Computed values

Task: estimate the DFT-r2SCAN result for the (001) surface of SrCaAg (C2/m) (14.5 Å film).
Answer: surface energy γ 0.6 J/m^2